DFT results

An In atom (bonded to 6 O; 2.31 Å from the defect) at an O vacancy (charge +2; the missing O was bonded to 1 In, 1 Ga and 2 Zn; nearest metals Zn at 2.1 Å, Zn at 2.2 Å, Ga at 2.2 Å, In at 2.3 Å and Ga at 2.9 Å) in amorphous InGaZnO4 cooled from the melt at 3 K/ps was studied in LAK on r2SCAN geometries (remark: such values missed their lab check, which had only other elements; a learned potential made the glass), where its indium-115 quadrupolar coupling C_Q equals -158 MHz.